Calculated properties

| formula | system | theory | nearest-neighbour Ru–Se distance, charge state +1 [Å] | magnitude of the Ru displacement from its lattice site for defect charge +1 [Å] | nearest-neighbour Ru–Se distance, charge state 0 [Å] | magnitude of the Ru displacement from its lattice site for defect charge 0 [Å] |
|---|---|---|---|---|---|---|
| B1 PbSe | substitutional Ru on the Pb site (RuPb) | HSE06 | 2.54 | 0.05 | 2.54 | 0.05 |